Simulation summary

r²SCAN predicts that interstitial O near the interface of SiO2 on the polar faces of 4H-SiC (2.2 Å into the 4H-SiC from interface 2, the C face, (000-1), of 4H-SiC against SiO2, bonded to 3 Si at charge +2, bonded to 1 C + 2 Si at charge -2) (remark: one site in one model; shallow levels aren't counted; includes a wider rearrangement of the stack; involves a charge that breaks a bond of the interface's own; the defect moves or rebonds away from this site; its depth differs with its charge) has a stable charge with the Fermi level at the VBM of 4H-SiC of 2 e and a stable charge with the Fermi level at the CBM of 4H-SiC of -2 e.